When the reaction Ru(dmpd)* + O* → Ru* + CH3C(CH2)CHC(CH3)CH2O* on Ru(10-11) (dmpd: 2,4-dimethylpentadienyl) is calculated with harmonic transition-state theory on rev-vdW-DF2 (remark: this method missed its lab check on barriers; the saddle is only one stage's, and another may be higher; a much lower path may exist; DFT didn't follow the whole path), the base-10 logarithm of the per-site forward rate constant in s⁻¹ at 200 °C and unit coverages is -18.9, the base-10 logarithm of the per-site forward rate constant in s⁻¹ at 300 °C and unit coverages is -13.1, the base-10 logarithm of the per-site forward rate constant in s⁻¹ at 400 °C and unit coverages is -9.0 and the base-10 logarithm of the per-site reverse rate constant in s⁻¹ at 300 °C and unit coverages is -3.1.
We ran harmonic transition-state theory on optB88-vdW//rev-vdW-DF2 on the elementary step Ta(CO)<sub>2</sub>* + * → Ta(CO)* + CO* on Si-terminated TaSi<sub>2</sub>(10-12) (remark: the same calculation in rev-vdW-DF2 missed its lab check on barriers; the barrier may be too low, as DFT didn't follow the whole path) and found that its log10(k<sub>f</sub>/s⁻¹) at 200 °C is 6.7, its log10(k<sub>f</sub>/s⁻¹) at 300 °C is 7.7 and its log10(k<sub>f</sub>/s⁻¹) at 400 °C is 8.3.
When the elementary step C<sub>2</sub>H<sub>5</sub>* + * → CH<sub>3</sub>CH* + H* on Cu(111) is calculated with harmonic transition-state theory on optB88-vdW//rev-vdW-DF2 (remark: the same calculation in rev-vdW-DF2 missed its lab check on barriers), the log10(k<sub>f</sub>/s⁻¹) at 200 °C is 1.3, the log10(k<sub>f</sub>/s⁻¹) at 300 °C is 3.3, the log10(k<sub>f</sub>/s⁻¹) at 400 °C is 4.7 and the base-10 logarithm of the per-site reverse rate constant in s⁻¹ at 300 °C and unit coverages is 8.9.
We ran harmonic transition-state theory on RPBE//rev-vdW-DF2 on scission of surface-bound CCHCHCC into surface-bound CCHCHC and a carbon adatom on Rh(211) and found that its log10(k<sub>f</sub>/s⁻¹) at 200 °C is -1.1, its log10(k<sub>f</sub>/s⁻¹) at 300 °C is 1.4, its log10(k<sub>f</sub>/s⁻¹) at 400 °C is 3.2 and its base-10 logarithm of the per-site reverse rate constant in s⁻¹ at 300 °C and unit coverages is -0.7.
We ran harmonic transition-state theory on RPBE//rev-vdW-DF2 on the reaction SiIN(CH3)2* → SiN(CH3)2* + I* on Si-terminated Mo3Si(110) and found that its log10(k<sub>f</sub>/s⁻¹) at 200 °C is 12.9, its log10(k<sub>f</sub>/s⁻¹) at 300 °C is 13.1, its log10(k<sub>f</sub>/s⁻¹) at 400 °C is 13.1 and its base-10 logarithm of the per-site reverse rate constant in s⁻¹ at 300 °C and unit coverages is 13.0.
When the reaction TiF* → Ti* + F* on Si/Ti-terminated C54-TiSi2(131) (axes a < b < c) is calculated with harmonic transition-state theory on rev-vdW-DF2 (remark: this method missed its lab check on barriers), the log10(k<sub>f</sub>/s⁻¹) at 200 °C is -0.1, the log10(k<sub>f</sub>/s⁻¹) at 300 °C is 2.2, the log10(k<sub>f</sub>/s⁻¹) at 400 °C is 3.9 and the base-10 logarithm of the per-site reverse rate constant in s⁻¹ at 300 °C and unit coverages is 6.5.
We ran harmonic transition-state theory on rev-vdW-DF2 on the reaction Al(CH3CH(CH2)CH3)3Cl* → Al(CH3CH(CH2)CH3)2Cl* + CH3CH(CH2)CH3* on Al-terminated θ-CuAl2(001) (remark: this method missed its lab check on barriers; only an estimate, as no saddle converged) and found that its log10(k<sub>f</sub>/s⁻¹) at 200 °C is 9.4, its log10(k<sub>f</sub>/s⁻¹) at 300 °C is 10.1, its log10(k<sub>f</sub>/s⁻¹) at 400 °C is 10.7 and its base-10 logarithm of the per-site reverse rate constant in s⁻¹ at 300 °C and unit coverages is 5.6.
When the reaction CH2CCHC(CH2)O* → CH2CCHCCH2* + O* on Mo(111) is calculated with harmonic transition-state theory on optB88-vdW//rev-vdW-DF2 (remark: the same calculation in rev-vdW-DF2 missed its lab check on barriers), the log10(k<sub>f</sub>/s⁻¹) at 200 °C is 3.9, the log10(k<sub>f</sub>/s⁻¹) at 300 °C is 5.6, the log10(k<sub>f</sub>/s⁻¹) at 400 °C is 6.7 and the base-10 logarithm of the per-site reverse rate constant in s⁻¹ at 300 °C and unit coverages is 0.3.